At the r2SCAN meta-GGA level, SrYNi2As2 [P-3m1] shows a barycentre of the filled part of the As 4p band referenced to the Fermi energy of -3.36 eV.

At the r2SCAN meta-GGA level, monoclinic LaScFe2Ge2C [Cm] shows a barycentre of the filled part of the Fe 3d band referenced to the Fermi energy of -2.64 eV, a Ge 4s PDOS per atom integrated over occupied states of 1.4, a barycentre of the filled part of the Ge 4s band referenced to the Fermi energy of -8.97 eV, a Ge 4p PDOS per atom integrated over occupied states of 3.1, a barycentre of the filled part of the Ge 4p band referenced to the Fermi energy of -3.01 eV and a C 2p PDOS per atom integrated over occupied states of 3.4.

At the r2SCAN+rVV10 level, La4PSe3 [I4/mmm] shows a barycentre of the filled part of the Se 4p band referenced to the Fermi energy of -4.38 eV.

According to r2SCAN+rVV10, tetragonal La5SnSe4 [I4/m] has a barycentre of the filled part of the Sn 5p band referenced to the Fermi energy of -1.61 eV, a Se 4p PDOS per atom integrated over occupied states of 4.5 and a barycentre of the filled part of the Se 4p band referenced to the Fermi energy of -4.29 eV.

According to r2SCAN+rVV10, monoclinic Bi3AsSe2 [C2/c] has a barycentre of the filled part of the As 4p band referenced to the Fermi energy of -3.23 eV, a Se 4p PDOS per atom integrated over occupied states of 4.5 and a barycentre of the filled part of the Se 4p band referenced to the Fermi energy of -3.73 eV.

At the r2SCAN meta-GGA level, trigonal Zr4CSb2P [P-3m1] shows a barycentre of the filled part of the Sb 5p band referenced to the Fermi energy of -2.82 eV, a P 3p PDOS per atom integrated over occupied states of 3.7 and a barycentre of the filled part of the P 3p band referenced to the Fermi energy of -4.11 eV.

At the r2SCAN+rVV10 level, monoclinic InTe5 [Cm] shows a barycentre of the filled part of the Te 5p band referenced to the Fermi energy of -2.92 eV.

At the r2SCAN meta-GGA level, monoclinic Ti4GeAs7 [Pm] shows a barycentre of the filled part of the As 4s band referenced to the Fermi energy of -11.22 eV, an As 4p PDOS per atom integrated over occupied states of 3.5 and a barycentre of the filled part of the As 4p band referenced to the Fermi energy of -3.69 eV.

According to r2SCAN meta-GGA, LaOs4As12 [Im-3] has a barycentre of the filled part of the As 4s band referenced to the Fermi energy of -10.71 eV, an As 4p PDOS per atom integrated over occupied states of 3.3 and a barycentre of the filled part of the As 4p band referenced to the Fermi energy of -3.23 eV.

According to r2SCAN+rVV10, monoclinic KCuPaSe4 [P21/m] has a barycentre of the filled part of the Pa 5f band referenced to the Fermi energy of -1.79 eV, a Se 4p PDOS per atom integrated over occupied states of 4.5 and a barycentre of the filled part of the Se 4p band referenced to the Fermi energy of -3.06 eV.

According to r2SCAN meta-GGA, hexagonal CuAm3GeS7 [P63] has a barycentre of the filled part of the Ge 4s band referenced to the Fermi energy of -10.30 eV, a Ge 4p PDOS per atom integrated over occupied states of 2.1, a S 3p PDOS per atom integrated over occupied states of 4.5 and a barycentre of the filled part of the S 3p band referenced to the Fermi energy of -2.87 eV.

At the r2SCAN meta-GGA level, monoclinic Ac2MnSbS6 [P21/c] shows a barycentre of the filled part of the Sb 5s band referenced to the Fermi energy of -8.60 eV, a Sb 5p PDOS per atom integrated over occupied states of 2.3, a S 3p PDOS per atom integrated over occupied states of 4.7 and a barycentre of the filled part of the S 3p band referenced to the Fermi energy of -2.69 eV.

At the r2SCAN meta-GGA level, NbVSi2As2 [P4mm] shows a barycentre of the filled part of the As 4s band referenced to the Fermi energy of -11.44 eV, an As 4p PDOS per atom integrated over occupied states of 3.4 and a barycentre of the filled part of the As 4p band referenced to the Fermi energy of -3.82 eV.

At the r2SCAN meta-GGA level, YRu2BC [Cmcm] shows a barycentre of the filled part of the C 2p band referenced to the Fermi energy of -4.39 eV.

According to r2SCAN meta-GGA, monoclinic Y6Ge2PS3 [C2/m] has a barycentre of the filled part of the P 3p band referenced to the Fermi energy of -3.11 eV, a S 3p PDOS per atom integrated over occupied states of 4.7 and a barycentre of the filled part of the S 3p band referenced to the Fermi energy of -4.81 eV.

At the r2SCAN+rVV10 level, tetragonal CoInSn2Te [P4/mmm] shows a barycentre of the filled part of the Sn 5s band referenced to the Fermi energy of -7.12 eV, a Sn 5p PDOS per atom integrated over occupied states of 2.2, a barycentre of the filled part of the Sn 5p band referenced to the Fermi energy of -3.50 eV, a Te 5s PDOS per atom integrated over occupied states of 1.8, a barycentre of the filled part of the Te 5s band referenced to the Fermi energy of -10.89 eV and a Te 5p PDOS per atom integrated over occupied states of 4.4.

At the r2SCAN+rVV10 level, rhombohedral La8SnBi4Te3 [R-3m] shows a barycentre of the filled part of the Te 5s band referenced to the Fermi energy of -12.02 eV, a Te 5p PDOS per atom integrated over occupied states of 4.4 and a barycentre of the filled part of the Te 5p band referenced to the Fermi energy of -3.79 eV.

According to r2SCAN+rVV10, monoclinic YSc5Sb6 [C2/m] has a barycentre of the filled part of the Sb 5p band referenced to the Fermi energy of -2.47 eV.

According to r2SCAN+rVV10, Ag2HgSnTeSe3 [Cm] has a barycentre of the filled part of the Se 4p band referenced to the Fermi energy of -3.09 eV.

According to r2SCAN+rVV10, trigonal BiScS2 [P3m1] has a barycentre of the filled part of the S 3p band referenced to the Fermi energy of -3.46 eV.

According to r2SCAN meta-GGA, monoclinic Y6Ge3SeS2 [C2/m] has a barycentre of the filled part of the Se 4p band referenced to the Fermi energy of -4.18 eV, a S 3p PDOS per atom integrated over occupied states of 4.8 and a barycentre of the filled part of the S 3p band referenced to the Fermi energy of -4.36 eV.

According to r2SCAN meta-GGA, monoclinic Y6Si2PSe3 [C2/m] has a barycentre of the filled part of the Se 4p band referenced to the Fermi energy of -4.40 eV.

At the r2SCAN meta-GGA level, SnTa4Se8 [P63/mmc] shows a barycentre of the filled part of the Se 4p band referenced to the Fermi energy of -3.51 eV.

According to r2SCAN+rVV10, BaIn2As2 [R-3m] has a barycentre of the filled part of the As 4s band referenced to the Fermi energy of -11.00 eV, an As 4p PDOS per atom integrated over occupied states of 4.1 and a barycentre of the filled part of the As 4p band referenced to the Fermi energy of -2.91 eV.